DFT results

C_Si near the 4H-SiC(11-20)/SiO2 interface, 0.9 Å into the 4H-SiC from interface 1, at a site bonded to 3 C + 1 O by HISS (remark: one site in one model; the same calculation in HSE06 missed its lab check) => effective correlation energy U for defect charge q = +1 0.36 eV, effective correlation energy U for defect charge q = 0 3.42 eV, effective correlation energy U for defect charge q = -1 0.44 eV